At the rev-vdW-DF2 level, Bi3SbS2TeSe3 [Cm] shows a calculated band-gap energy of 0.27 eV.

According to DFT-PBE, rhombohedral In2ScGaO6 [R3] has an effective mass of electrons of 0.28 m_e.

At the DFT-r2SCAN level, the (100) surface of Zr2Ti2NbN5 [C2/m] (8.9 Å film) (remark: doubtful: it includes the strain energy of another functional's geometry) shows a surface energy γ of 2.65 J m⁻².

According to PBEsol+D3, the (11-20) surface of trigonal CdZn2O3 [P3m1] (5.1 Å film) has an electron affinity (EA) of 4.41 eV.